Computed values

formula  symmetry  method  remark  hull distance [meV/atom]  density ρ [g/cc]  net magnetic moment excluding Tb 4f moments [μB per formula unit]
Rb2GdTbTe4  P-3m1  r2SCAN+rVV10  4f levels left out  3  5.58  0.00